- Na2Mg(SO3)2·2H2O in P-1, CB electrons: HSE06 with spin–orbit coupling thermopower at 300 K for a doping level of 1e+18 cm⁻³ -523 μV/K, thermopower at 300 K for a doping level of 1e+19 cm⁻³ -327 μV/K, thermopower at 300 K for a doping level of 1e+20 cm⁻³ -150 μV/K, thermopower at 300 K for a doping level of 1e+21 cm⁻³ -49 μV/K
- Ni2O6SbSc in R3: r2SCAN+U highest lattice vibrational frequency 714 1/cm, frequency of the uppermost LO branch as q → 0 711 1/cm, mean vibrational frequency 372 1/cm, Debye temperature ΘD based on the mean phonon frequency ⟨ω⟩ 714 K, largest phonon DOS gap 36 1/cm, phonon zero-point energy EZP 69.3 meV per atom
- 3R-CNb2S2: r2SCAN+rVV10 Nb-projected ⟨ωph⟩ 188 1/cm, C-projected ⟨ωph⟩ 563 1/cm, S-projected ⟨ωph⟩ 289 1/cm
- Ag2O5S2Sc2Sr3 in I4/mmm, positive charge carriers (holes): r2SCAN with spin–orbit coupling thermopower at 900 K for a doping level of 1e+18 cm⁻³ 715 μV/K, thermopower at 900 K for a doping level of 1e+19 cm⁻³ 516 μV/K, thermopower at 900 K for a doping level of 1e+20 cm⁻³ 318 μV/K, thermopower at 900 K for a doping level of 1e+21 cm⁻³ 124 μV/K
- K3Ba2US6 (potassium barium uranium sulfide) in C2/m, temperature: 600 K: r2SCAN+rVV10 median free path ℓ of the phonons that carry heat 12 nm, median group velocity vg of the heat carriers 2.0 km s⁻¹, median lifetime of heat-carrying phonons 5.3 ps
- ZrO2 in P42/nmc: r2SCAN vibrational frequency with the highest IR intensity 439 1/cm, maximum IR mode intensity 1987 km/mol, IR intensity summed over all modes 3833 km/mol, highest polar longitudinal optical phonon frequency 745 1/cm; vs experiment: ZrO2 (fluorite, Fm-3m): zone-centre LO phonon = 680 cm⁻¹
- La4O4S2Se in Amm2: r2SCAN calculated Eg of the non-polar reference phase 2.16 eV
- BaPdO2 in Cmcm, at 300 K: r2SCAN κL 7.1 W/(m·K), isotopically pure κph 7.3 W/(m·K), lattice thermal conductivity at a grain size of 100 nm 4.9 W/(m·K), phonon thermal diffusivity Dph 3.9 mm²/s, CV/V 1.84 MJ/(m³ K), heat-capacity-weighted anharmonic linewidth (% of frequency) 2.3